DFT results

1. film of tetragonal AlInP$_{2}$ (100) [zincblende (110)] on SnSe (100) (Pnma): r²SCAN+rVV10 W$_{sep}$ 0.384 J/m², shortest distance across the interface 2.84 Å, dipole-induced potential shift at the interface 0.315 eV
2. monoclinic As2Se3(010) grown on rhombohedral BaSnF6(01-12): r²SCAN+rVV10 W$_{sep}$ 0.225 J/m², shortest distance across the interface 2.74 Å, dipole-induced potential shift at the interface -0.101 eV
3. film of β-TeO$_{3}$ (01$\bar{1}$2) on hexagonal ZnO (10$\bar{1}$0): r²SCAN+rVV10 W$_{sep}$ 1.58 J/m², shortest distance across the interface 1.88 Å, dipole-induced potential shift at the interface 2.33 eV
4. film of cubic ScNiSb (110) on orthorhombic GeS (100), fit 2: r²SCAN+rVV10 W$_{sep}$ 1.04 J/m², shortest distance across the interface 2.32 Å, dipole-induced potential shift at the interface -0.0983 eV
5. film of fcc Al (110) on cubic Mo$_{3}$Ga (110): r²SCAN+rVV10 W$_{sep}$ 4.56 J/m², shortest distance across the interface 2.54 Å, contact potential difference 0.307 eV
6. R-3m NaLuS2(10-14) on P4mm BaTiO3(100): r²SCAN+rVV10 W$_{sep}$ 1.67 J/m², shortest distance across the interface 2.37 Å, dipole-induced potential shift at the interface 0.134 eV
7. Fm-3m NdSe(100) on P21/c Co2Al9(001): r²SCAN+rVV10 W$_{sep}$ 1.72 J/m², shortest distance across the interface 2.57 Å, contact potential difference -2.01 eV
8. film of hexagonal InN (11$\bar{2}$0) on cubic BP (111)A, fit 2: r²SCAN+rVV10 W$_{sep}$ 2.66 J/m², shortest distance across the interface 1.39 Å, dipole-induced potential shift at the interface 0.283 eV
9. film of InSe (0001) (P6$_{3}$/mmc) on tetragonal CdZnTe$_{2}$ (100) [zincblende (110)]: r²SCAN+rVV10 W$_{sep}$ 0.170 J/m², shortest distance across the interface 3.54 Å, dipole-induced potential shift at the interface -0.0160 eV
10. film of trigonal Ag$_{2}$F (10$\bar{1}$0) on olivine-type BeAl$_{2}$O$_{4}$ (100): r²SCAN+rVV10 (remark: this method failed a lab check: work of separation) W$_{sep}$ 2.42 J/m²
11. film of rhombohedral RbTmO$_{2}$ (0001) on tetragonal ScVO$_{4}$ (100): r²SCAN+rVV10 W$_{sep}$ 0.522 J/m², shortest distance across the interface 2.98 Å, dipole-induced potential shift at the interface -3.47 eV
12. film of fcc Al (100) on cubic SrN$_{2}$O$_{6}$ (100): r²SCAN+rVV10 (remark: this method failed a lab check: work of separation) W$_{sep}$ 4.86 J/m²
13. film of tetragonal CuMnAs (110) on trigonal MgCl$_{2}$ (0001), fit 2: r²SCAN+rVV10 (remark: this method failed a lab check: work of separation) W$_{sep}$ 0.280 J/m²
14. film of fcc Cu (100) on cubic SrTiO$_{3}$ (100), fit 2: r²SCAN+rVV10 (remark: this method failed a lab check: work of separation) W$_{sep}$ 1.19 J/m²
15. Fm-3m Ca(100) on I4/mmm Ca4As2O(001): r²SCAN+rVV10 (remark: this method failed a lab check: work of separation) W$_{sep}$ 0.678 J/m²
16. film of hexagonal MnAs (10$\bar{1}$0) on cubic TiN (100): r²SCAN+rVV10 W$_{sep}$ 1.02 J/m², shortest distance across the interface 2.67 Å, contact potential difference 2.08 eV
17. P42/mnm TaO2(100) on P42/mnm RuO2(100): r²SCAN+rVV10 W$_{sep}$ 3.58 J/m², shortest distance across the interface 1.81 Å, contact potential difference -0.873 eV
18. film of TiSi$_{2}$ (001) (Cmcm) on hexagonal TiSe (10$\bar{1}$0): r²SCAN+rVV10 W$_{sep}$ 1.81 J/m², shortest distance across the interface 2.39 Å, contact potential difference 0.571 eV
19. film of cuprite Cu$_{2}$O (110) on antiperovskite K$_{3}$OI (110): r²SCAN+rVV10 W$_{sep}$ 1.48 J/m², shortest distance across the interface 1.77 Å, dipole-induced potential shift at the interface 3.16 eV
20. film of fcc Ag (111) on hexagonal Sr$_{3}$GaN$_{3}$ (0001): r²SCAN+rVV10 (remark: this method failed a lab check: work of separation) W$_{sep}$ 1.12 J/m²
21. F-43m LuNiSb(110) on I-42d CuInS2(110): r²SCAN+rVV10 W$_{sep}$ 1.48 J/m², shortest distance across the interface 2.33 Å, dipole-induced potential shift at the interface -1.10 eV
22. film of cubic TmAu (110) on cubic Ir (111): r²SCAN+rVV10 W$_{sep}$ 4.00 J/m², shortest distance across the interface 2.58 Å, contact potential difference -2.02 eV
23. P63/mcm Hf5Ge3(0001) on Fm-3m Au(111): r²SCAN+rVV10 W$_{sep}$ 3.72 J/m², shortest distance across the interface 2.57 Å, contact potential difference -2.12 eV
24. Cmc21 SrBi2Ta2O9(100) on Fm-3m MgS(100): r²SCAN+rVV10 W$_{sep}$ 1.15 J/m², shortest distance across the interface 2.01 Å, dipole-induced potential shift at the interface 1.57 eV